DFT results

Task: estimate the HISS result for Sr₃SSe₂(112̄0) in P3̄m1 (4.3 Å thick layer).
Answer: calculated bandgap 3.60 eV

Task: estimate the MS-PBEl result for a film with its surfaces parallel to the (110) planes of Au₄Si (about 8 Å thick, with silver in place of the outermost gold).
Answer: calculated bandgap 0.00 eV

Task: estimate the HISS result for the (110) surface of Sr2MgBi2 in Cmc21 (4.7 Å film).
Answer: calculated bandgap 1.53 eV

Task: estimate the DFT-PBEsol result for AgZnPSO3 in P1.
Answer: calculated bandgap 1.74 eV